formula	symmetry	case	theory	remark	result
CdTe	F-43m	interstitial Cu at the Cd core of the Frank partial of interstitial type, Burgers vector 1/3⟨111⟩, line along ⟨110⟩, fault plane (111), lowest core structure found, one defect per 18.5 Å of line	r²SCAN	-	d_NN(Cu) at the dislocation core, q = +1 2.50 Å; Löwdin atomic charge of Cu at the dislocation core (defect charge state +1) 0.37 e; distance from the dislocation core center to the most stable site, q = +1 2.0 Å; excess Voronoi volume, in the undecorated dislocation core, of the lowest-energy site for defect charge +1 -3.9 %
ZnSe	F-43m, cubic	Cu_Zn at the Se core of the 30° Shockley partial dislocation, 1/6⟨112⟩ Burgers vector, ⟨110⟩ line direction, (111) glide plane, lowest-energy core among those tried, defects 16.0 Å apart along the line	r²SCAN	-	nearest-neighbor distance of Cu in bulk, q = -1 2.41 Å; net charge on the copper atom from Löwdin population analysis, for the bulk defect with total charge -1 0.65 e
GaSb	F-43m, cubic	Cu_i at the 90° Sb-core Shockley partial, Burgers vector 1/6⟨112⟩, line along ⟨110⟩, glide plane (111), core structure: glide set, with the double-period reconstruction, one defect per 17.3 Å of line	r²SCAN	-	d_NN(Cu) at the dislocation core, q = -3 2.32 Å; Löwdin atomic charge of Cu at the dislocation core (defect charge state -3) 0.70 e; distance from the dislocation core center to the most stable site, q = -3 2.8 Å; excess Voronoi volume, in the undecorated dislocation core, of the lowest-energy site for defect charge -3 3.8 %
GaAs	F-43m, cubic	Cu interstitial at the Ga-core Lomer dislocation, Burgers vector 1/2⟨110⟩, line along ⟨110⟩, glide plane (001), core structure: 5/7 ring, one defect per 16.0 Å of line	r²SCAN	the crystal between the cell's cores is strongly sheared	d_NN(Cu) at the dislocation core, q = +1 2.38 Å; Löwdin atomic charge of Cu at the dislocation core (defect charge state +1) 0.75 e; distance from the dislocation core center to the most stable site, q = +1 1.1 Å; excess Voronoi volume, in the undecorated dislocation core, of the lowest-energy site for defect charge +1 8.5 %